O_C–Ti_Si in 4H-SiC (No. 186) (4H polytype, charge -1, spin 1/2, on the hexagonal site of C and the quasi-cubic site of Si, about Cs symmetry, nucleus: Si with 4 C at 1.84 to 1.89 Å, 3.32 Å from the atom with the most spin, mean of 2 alike) was studied in r2SCAN on HSE06 geometries (remark: the isotropic part lacks core polarization), where its isotropic ²⁹Si hyperfine parameter A_iso equals -22.8 MHz and its silicon-29 dipolar hyperfine coupling constant (A∥ − A_iso)/2 equals -1.53 MHz.